{"formula": "Ge3Si7", "sg": "Imm2, orthorhombic", "case": "substitutional arsenic on the germanium site (As(Ge)) (site 1 of 3), 16.7% As-doped", "xc": "GFN1-xTB (tight binding)", "calculated widest gap near the Fermi level [eV]": 0.344, "calculated gap between filled and empty levels [eV]": 0.000, "experiment": "Si0.70Ge0.30 (alloy, amorphous): optical gap = 1.5 eV (film, hydrogenated (a-Si1-xGex:H))"}
{"formula": "SnGeO4", "sg": "I-4m2, tetragonal", "xc": "HSE06", "calculated widest gap near the Fermi level [eV]": 3.156, "calculated gap between filled and empty levels [eV]": 3.156}